Computed values

tetragonal Al3Zr (I4/mmm, no. 139), vacancy-oxygen pair (Vac_Al–O_i), V_Al at Wyckoff 4d, D0₂₃ (Al3Zr-type) by PBEsol + defect scattering theory (remark: not checked against measurements) -> average residual resistivity per at.% over crystal directions, dilute limit 31.5 μΩ cm per at.%
cubic PtAl2 (Fm-3m, no. 225), additional atom of chlorine, having replaced one Pt by kick-out, that Pt pushed off its site by PBEsol + defect scattering theory (remark: not checked against measurements; less reliable, as a host atom has left its site) -> residual resistivity per atomic percent in the dilute limit 17.4 μΩ cm per at.%
Al2Sc (Fd-3m), interstitial C next to a vacancy of Sc, in a hole beside the vacant site by PBEsol + defect scattering theory (remark: not checked against measurements) -> residual resistivity per atomic percent in the dilute limit 40.3 μΩ cm per at.%
Ni3Si (Pm-3m), interstitial N next to a vacancy of Ni by RPBE + defect scattering theory (remark: not checked against measurements; may not be converged with the cell's size) -> residual resistivity per atomic percent in the dilute limit 68.9 μΩ cm per at.%
monoclinic Al8Mo3 (C2/m, no. 12), vacancy-nitrogen pair (Vac_Al–N_i), V_Al(4i) whose nearest Al neighbor lies at 2.65 Å, β = 101° by RPBE + defect scattering theory (remark: not checked against measurements; only the initial slope, as a whole at.% may add far less) -> average residual resistivity per at.% over crystal directions, dilute limit 1630 μΩ cm per at.%
cubic CoSi2 (Fm-3m, no. 225), Mg on Si's site near Si on Co's site by RPBE + defect scattering theory (remark: not checked against measurements) -> residual resistivity per atomic percent in the dilute limit 9.60 μΩ cm per at.%
cubic ScAl (Pm-3m, no. 221), additional atom of scandium, having replaced one Al by kick-out, that Al pushed off its site by PBEsol + defect scattering theory (remark: not checked against measurements; may not be converged with the cell's size; less reliable, as a host atom has left its site; may depend on the cell's size; it's magnetic in only some functionals) -> residual resistivity per atomic percent in the dilute limit 47.7 μΩ cm per at.%
PtAl (P213), O at a vacancy of Pt near Pt on Al's site by RPBE + defect scattering theory (remark: not checked against measurements; only the initial slope, as a whole at.% may add far less) -> residual resistivity per atomic percent in the dilute limit 155 μΩ cm per at.%
orthorhombic ZrAl (Cmcm, no. 63), vacancy-nitrogen pair (Vac_Al–N_i), in a hole beside the vacant site by RPBE + defect scattering theory (remark: not checked against measurements) -> average residual resistivity per at.% over crystal directions, dilute limit 33.1 μΩ cm per at.%
tetragonal Al3V (I4/mmm, no. 139), vacancy-carbon pair (Va_V–C_i), Strukturbericht D0_22 by r2SCAN + defect scattering theory (remark: not checked against measurements; only the initial slope, as a whole at.% may add far less; may not be converged with the cell's size; probably only metastable against splitting into two defects) -> average residual resistivity per at.% over crystal directions, dilute limit 767 μΩ cm per at.%, a-axis residual resistivity per atomic percent in the dilute limit 926 μΩ cm per at.%, residual resistivity increase per at.% of defects along [001], dilute limit 450 μΩ cm per at.%
cubic Cu (Fm-3m, no. 225), vacancy-nitrogen pair (Vac_Cu–N_i) by PBEsol + defect scattering theory -> residual resistivity per atomic percent in the dilute limit 9.73 μΩ cm per at.%
cubic PdAl (P2_13, no. 198), O at a vacancy of Pd near Pd on Al's site by PBEsol + defect scattering theory (remark: not checked against measurements; another form has nearly the same energy) -> residual resistivity per atomic percent in the dilute limit 72.9 μΩ cm per at.%
Al3Hf (I4/mmm), added Cl atom, having taken the site of one Al, which it pushed off, D022 structure by PBEsol + defect scattering theory (remark: not checked against measurements; less reliable, as a host atom has left its site) -> average residual resistivity per at.% over crystal directions, dilute limit 31.4 μΩ cm per at.%
cubic Ta (Im-3m, no. 229), vacancy-nitrogen pair (Vac_Ta–N_i) by PBEsol + defect scattering theory -> residual resistivity per atomic percent in the dilute limit 8.34 μΩ cm per at.%
Pt2Al3 (P-3m1), interstitial O, having pushed one Pt off its site by LAK + defect scattering theory (remark: not checked against measurements; less reliable, as a host atom has left its site; spin-orbit coupling would change it) -> average residual resistivity per at.% over crystal directions, dilute limit 36.0 μΩ cm per at.%
orthorhombic TiSi2 (Fddd, no. 70), vacancy-carbon pair (Vac_Si–C_i), a < b < c axis setting by RPBE + defect scattering theory (remark: not checked against measurements) -> average residual resistivity per at.% over crystal directions, dilute limit 23.3 μΩ cm per at.%